Task: estimate the transition-state theory on ωB97M-V//r2SCAN+rVV10 result for the reaction O-H* + Mo(NMe2)4 → O-Mo(NMe2)3* + HNMe2 (Mo(NMe2)4 = tetrakis(dimethylamido)molybdenum) on amorphous HfO<sub>2</sub> with 6.7×10¹⁴ OH/cm² (1.19 nm² slab cell, gas phase at 10 Pa) (remark: not checked against measurements; one patch of a glass that a learned potential made; the path was followed in a higher electronic state).
Answer: Arrhenius activation energy of desorption of the gaseous product (250 °C) 0.81 eV and log10 of the rate constant of desorption of the gaseous product in s⁻¹ (250 °C) 10.3

Q: What does transition-state theory on optB88-vdW//r2SCAN+rVV10 give for bis(1-dimethylamino-2-propoxo)copper adsorbed on a full inhibitor layer of aniline (bound by aniline → C6H6N* + ½ H2; 4.5 per nm²) on bare TiN(100) (1.78 nm² cell, gas at 10 Pa) (remark: not checked against measurements; its electronic state is in doubt; with estimated vibrations)?
A: The log10 of the equilibrium fractional coverage by the intact molecule, ignoring reactions (250 °C) is -6.8.

Q: What does transition-state theory on optB88-vdW//r2SCAN+rVV10 give for the reaction MoO2Cl2 → MoOCl2* + O* at a full inhibitor layer of butanethiol (bound by BuSH → C4H9S* + ½ H2; 6.1 per nm²), less one molecule per cell, on bare tungsten(110) (1.48 nm² slab cell, gas phase at 10 Pa) (remark: not checked against measurements; from a constrained structure, not a true saddle; the adsorbed precursor is ionized, so this holds only at about one per cell; the rate leaves out the wait in a deeper state, so may be far too fast; the reference layer relaxed to a lower form; the top may be a constrained point on the way into the layer; with estimated vibrations)?
A: The Arrhenius activation energy of the reaction from the adsorbed state (400 °C) is 0.33 eV and the log10 of the rate constant of the reaction from the adsorbed state in s⁻¹ (400 °C) is 9.7.

Q: What does optB88-vdW//r2SCAN+rVV10 give for the reaction O-H* + RuO4 → O-RuO3(OH)* at a full inhibitor layer of (dimethylamino)dimethyl(octyl)silane (bound by SiMe2(nOct)(NMe2) + H* → SiC10H23* + C2H7N; 2.8 per nm²), less one molecule per cell, on amorphous SiO<sub>2</sub> with 4.1×10¹⁴ OH/cm² (surface cell area 1.45 nm²) (remark: not checked against measurements; an unconfirmed saddle; one patch of a glass that a learned potential made; the reference layer relaxed to a lower form; the slab has a lower form)?
A: The transition-state energy (relative to the separated reactants) is 0.76 eV, the activation barrier (from the adsorbed state) is 1.33 eV and the shift of the transition-state energy by the inhibitor (inhibited less uninhibited surface, each at its best site) is 0.23 eV.